Calculated properties

crystal, system, functional, remark, result
B substituting for Si at the tetragonal WSi₂(110)/Ta-terminated WC-type TaN(0001) coincidence interface, "solute replacing the most open Si atom, one per 0.71 nm², 4:9 surface-cell coincidence, 0.2° rotation, strain on TaN 3.1% and 2.3%", r²SCAN, "not checked against measurements; an idealized interface, with no sites tried inside the TaN; the solute relaxes over 1 Å off that site", impurity segregation energy with respect to a substitutional lattice site in bulk WSi₂ (negative if bound) -0.59 eV
substitutional Cu on W sites at the (112)[11̄0] symmetric tilt grain boundary of C11b-WSi₂, one impurity atom per 0.82 nm², GGA-PBEsol, not checked against measurements, "segregation energy at the most stable site, relative to a substitutional site in bulk WSi₂ (negative = favorable segregation) -0.43 eV"